First-principles data

α-cristobalite SiO2(101) with 4.9 single silanols per nm², N atom (in a molecule with no bond to the surface; bonded to 2 C and Sn) of intact adsorbed Sn(NMe2)4, coverage 0.61 per nm²
functional: HSE06 ΔSCF on r2SCAN+rVV10 geometries
remark: not checked against measurements
N 1s CLS w.r.t. N coordinated to 2 C and 1 Sn in a free Sn(NMe2)4 molecule: 0.90 eV